First-principles data

Within AMSET without the carriers' screening of phonons (r2SCAN's bands fitted to HSE06's, with spin-orbit coupling), Ruddlesden-Popper Ba<sub>2</sub>ZrO<sub>4</sub> [I4/mmm, no. 139] is found to have a Fröhlich scattering fraction for electrons in the impurity-free crystal at 900 K of 97 %, an n-type power factor anisotropy at 900 K (AMSET, best-axis peak over worst-axis value at the same doping) of 7.3, a maximum n-type power factor along the best axis at 900 K (AMSET) of 5.0 μW/(cm K²), an electrical conductivity σ calculated with AMSET for 10¹⁹ cm⁻³ electron doping at 900 K of 6 S/cm and a μ<sub>n</sub> from AMSET at 900 K and 10¹⁹ electrons/cm³ of 4 cm2/V·s.
Mg<sub>3</sub>Pt<sub>5</sub> [Cmmm, no. 65] was studied in r2SCAN meta-GGA, where its D<sub>calc</sub> equals 14.19 g/cm³, its E<sub>compound</sub> − E<sub>competing</sub> phases equals 1 meV atom⁻¹, its cohesive energy per atom equals 4.96 eV atom⁻¹ and its Fermi-level density of states equals 0.49 per eV per atom.
Within DFT (PBEsol), the (20-1) surface of Sc2Rh3Ge5 [C2/c] is found to have a surface energy per unit area of 1.15 J/m^2.
Within r2SCAN meta-GGA, PtSnO<sub>4</sub> [P2/m, no. 10] (temperature: 300) is found to have a highest principal lattice thermal conductivity (LTC) at room temperature from an r2SCAN phonon BTE calculation of 43.26 W/m·K, a lattice contribution to the thermal conductivity at room temperature (directional average, single isotope per element, r2SCAN + BTE) of 29.22 W/m·K, a relative weight of four-phonon processes in the scattering of heat-conducting phonons at room temperature (r2SCAN Boltzmann transport) of 16.7 %, a cutoff MFP giving half of the total lattice thermal conductivity at room temperature by the BTE with the r2SCAN meta-GGA of 55.8 nm, a lattice thermal conductivity along the a axis at room temperature from the Boltzmann transport equation with r2SCAN of 20.33 W/m·K and a phonon thermal conductivity along b at room temperature from r²SCAN Boltzmann transport calculations of 43.26 W/m·K.
2H delafossite AuAlO<sub>2</sub> was studied in r2SCAN meta-GGA, where its net magnetization equals 0.00 Bohr magnetons per atom.
Within r2SCAN+rVV10, the (0001) surface of Bi2In2Te5 [P-3m1] is found to have a work function of 4.64 eV.
Within r2SCAN meta-GGA, the (101) surface of Th5Cu6 [Cmmm] is found to have a surface energy per unit area of 1.28 J/m^2.
Within r2SCAN meta-GGA, the (001) surface of SrTb2O4 [Pnma] (remark: 4f levels left out) is found to have an ionization potential of 5.37 eV.
Mg<sub>2</sub>GeSiN<sub>4</sub> [Pc, no. 7] was studied in r2SCAN+rVV10 with independent particles and HSE06's gap, where its Abbe number V<sub>d</sub> equals 38.7, its polarization-dependent absorption edge shift equals 0.25 eV, its high-frequency dielectric constant ε<sub>∞</sub> in the independent-particle approximation equals 4.12, its maximum theoretical power conversion efficiency (PCE) of a solar absorber layer 500 nm thick equals 0.0 % and its abs. coeff. (589 nm) equals 0.00 per μm.
Y<sub>4</sub>As<sub>3</sub> [R-3m, no. 166] was studied in r2SCAN, from the Fermi surface, where its ⟨ω<sub>p</sub>⟩ (r2SCAN) equals 2.22 eV.
SrCaTiNbO<sub>6</sub> [F-43m, no. 216] was studied in r2SCAN, from the Fermi surface, where its ⟨ħω_p⟩ equals 3.62 eV.
Cu<sub>2</sub>HgSiS<sub>4</sub> [I-42m, no. 121] was studied in HSE06 hybrid DFT, where its calculated direct band gap equals 1.57 eV.
Within r2SCAN meta-GGA, YCoGa2 [Cmmm] is found to have a spectrally averaged (400–700 nm) volume-normalised absorption of a small nanosphere in water of 24.2 μm² per μm³.
Within r2SCAN meta-GGA, the (321) surface of Nb6RhPd [Pm-3] is found to have a surface energy per unit area of 2.59 J/m^2.
Within BSE on r2SCAN, LaTiO<sub>2</sub>N [I2<sub>1</sub>2<sub>1</sub>2<sub>1</sub>, no. 24] is found to have a linear dichroism in N K-edge XAS of 2.16 Mb and an E<sub>CBM</sub> − E<sub>peak</sub> for the first N K-edge XANES peak (BSE) of -0.3 eV.
CuHg<sub>2</sub>AlS<sub>4</sub> [I-4, no. 82] was studied in r2SCAN meta-GGA, where its D<sub>calc</sub> equals 5.91 g/cm³, its E<sub>compound</sub> − E<sub>competing</sub> phases equals 17 meV atom⁻¹ and its cohesive energy per atom equals 3.11 eV atom⁻¹.